Computed values

## FeCo3Ga2 [P4/mmm, tetragonal]
r²SCAN + SOC results
magnetic anisotropy constant: -0.079 MJ/m³
magnetic anisotropy energy: -0.0086 meV per magnetic atom

## Y3IrAl3SnSi [P-6], 193Ir Mössbauer spectrum
r²SCAN results
quadrupole splitting (Ir): 0.14 mm/s
field gradient Vzz (Ir): 0.92 ×10²¹ V/m²
field gradient's asymmetry (Ir): 0.00

## Sc2Pd3Au2 [C2/m]
r²SCAN results
field gradient Vzz (Au): -9.52 ×10²¹ V/m²
field gradient's asymmetry (Au): 0.87

## Cs2LiMn(CN)6 [C2/m, monoclinic]
HSE06 results
calculated least direct gap: 2.46 eV

## CaO2 [I4/mmm, tetragonal], CB electrons
HSE06 + SOC results
Seebeck coefficient at 600 K (doping 1e+18 per cm³): -622 μV/K
Seebeck coefficient at 600 K (doping 1e+19 per cm³): -426 μV/K
Seebeck coefficient at 600 K (doping 1e+20 per cm³): -250 μV/K
Seebeck coefficient at 600 K (doping 1e+21 per cm³): -142 μV/K

## Mn2CrVSe6 [R3, rhombohedral]
r²SCAN results
rms displacement at 298 K (Mn, c): 0.092 Å
rms displacement at 298 K (Mn, perpendicular to c): 0.092 Å
rms displacement at 298 K (Cr, c): 0.087 Å
rms displacement at 298 K (Cr, perpendicular to c): 0.083 Å
rms displacement at 298 K (V, c): 0.096 Å
rms displacement at 298 K (V, perpendicular to c): 0.087 Å

## Cu2HgI3Cl [Cm]
r²SCAN+rVV10 results
field gradient Vzz (Hg): 20.6 ×10²¹ V/m²
field gradient's asymmetry (Hg): 0.50

## MoPt4Cu [C2/m, monoclinic]
r²SCAN results
field gradient's asymmetry (Mo): 0.37

## Rb2LiHg3F12 [R-3, rhombohedral]
HSE06 results
calculated band gap: 2.21 eV

## Mn6NiPdN2 [P4/mmm, tetragonal]
r²SCAN + SOC results
magnetic anisotropy constant: -0.068 MJ/m³
magnetic anisotropy energy: -0.0086 meV per magnetic atom

## La3Pd7Au2 [R-3m, rhombohedral], 197Au Mössbauer spectrum
r²SCAN results
quadrupole splitting (Au): -2.97 mm/s
field gradient Vzz (Au): -28.0 ×10²¹ V/m²
field gradient's asymmetry (Au): 0.00

## EuCd2P2 [P-3m1, trigonal]
r²SCAN+U results
Curie Weiss temperature: 14 K

## Fe6Ni5Cu [Cmmm, orthorhombic]
r²SCAN + SOC results
magnetic anisotropy constant: 0.45 MJ/m³
magnetic anisotropy energy: 0.034 meV per magnetic atom
magnetic anisotropy field: 0.63 T
magnetic hardness parameter: 0.42
bound on the energy product: 581 kJ/m³

## Ni14PtCu [Amm2, orthorhombic]
r²SCAN results
field gradient Vzz (Pt): 1.32 ×10²¹ V/m²
field gradient's asymmetry (Pt): 0.28

## Ni2IrPdSi2 [P4mm, tetragonal]
r²SCAN results
quadrupole coupling size (Ir): 310 MHz
highest NQR line (Ir): 155 MHz

## Ba2Pt2Zn [Immm]
r²SCAN results
field gradient Vzz (Pt): 30.2 ×10²¹ V/m²
field gradient's asymmetry (Pt): 0.78

## Fr2HgCl2F2 [I4/mmm]
r²SCAN+rVV10 results
field gradient Vzz (Hg): -25.3 ×10²¹ V/m²
field gradient's asymmetry (Hg): 0.00
quadrupole coupling size (Hg): 236 MHz
highest NQR line (Hg): 118 MHz

## CdBeS2 [Pna21, orthorhombic]
r²SCAN results
hole polaron mass: 1.3 m_e

## TlCoFe2Cl8 [P-1, triclinic]
r²SCAN results
spin wave stiffness: 96 meV Å²
exchange stiffness: 0.75 pJ/m

## Hf6CoPt2 [Amm2, orthorhombic]
r²SCAN results
field gradient Vzz (Pt): 28.7 ×10²¹ V/m²
field gradient's asymmetry (Pt): 0.86

## BaTi2F10 [C2/c, monoclinic], H interstitial (H_i)
r²SCAN with HSE06 band edges results
transition level below conduction band (+1/0): 0.93 eV

## CuAu4Si [P4/mmm, tetragonal]
r²SCAN results
field gradient Vzz (Au): 2.58 ×10²¹ V/m²
field gradient's asymmetry (Au): 0.38
quadrupole coupling size (Au): 34.1 MHz
highest NQR line (Au): 17.5 MHz

## Cs2GeSe4 [C2/m, monoclinic]
r²SCAN + SOC results
undoped Seebeck coefficient (best conducting, 900 K): 341 μV/K
undoped Seebeck coefficient (third, 900 K): -489 μV/K

## NiPd7 [Fm-3m, cubic]
r²SCAN results
plasma frequency: 5.92 eV
rms Fermi velocity: 4.07 ×10⁵ m/s
resistivity times mean free path: 7.45 ×10⁻¹⁶ Ω m²
spin polarisation of current: 16 %

## Li4Pu3TiS8 [C2/m, monoclinic]
r²SCAN results
formation energy: -1.80 eV per atom

## scheelite-type KTcO4 [I41/a, tetragonal], evaluated at temperature T = 300 K
r²SCAN results
tunnelling percent of conductivity: 18

## CsLiCuBr4 [P-1, triclinic]
r²SCAN+rVV10 shifted to the HSE06 gap results
refractive index at long wavelengths: 1.90
electronic permittivity: 3.59
refractive index at 589 nm: 2.37
birefringence at long wavelengths: 0.070
birefringence at 589 nm: 0.378
onset of direct absorption at 1 per μm: 2.10 eV

## Sr2Hf3O8 [C2/m, monoclinic], Hf-on-Sr antisite (Hf_Sr)
r²SCAN with HSE06 band edges results
remark: further charges may be stable
transition level below conduction band (-1/-2): 0.40 eV
transition level below conduction band (-2/-3): 0.17 eV

## ScMg2Co [P4mm]
r²SCAN + SOC results
orbital moments (spins along c, Sc): -0.008 μB

## SrNiAuGa2 [P4/nmm, tetragonal]
r²SCAN results
elastic constant (C44): 17.7 GPa

## Pd4Pt4Al [I4/mmm]
r²SCAN results
field gradient's asymmetry (Pd): 0.11
field gradient Vzz (Pt): 1.43 ×10²¹ V/m²
field gradient's asymmetry (Pt): 0.64

## HgGa4As4Se [R3m, rhombohedral], holes
r²SCAN + SOC results
remark: The undoped crystal's own electrons and holes change the coefficient by 10 μV/K or more up to 10¹⁸ per cm³ at 600 K and up to 10¹⁹ at 900 K, and the second set's often at heavier doping and lower temperature too. Those values, of which some even have their sign reversed, hang on the gap, and on giving electrons and holes the same relaxation time. r2SCAN usually makes a gap too narrow. HSE06 gives these bands a gap of 0.90 eV
Seebeck coefficient at 900 K (doping 1e+18 per cm³): -65 μV/K